Formula & Space group & System & Theory & Energy relative to the Fm-3m order [meV/atom] \\
\hline
Sr2TiMnO6 & P4/mmm, #123 & P4/mmm chemical order, 33% hetero-pairs & MACE-MPA-0 (machine-learned potential) & 10.07 \\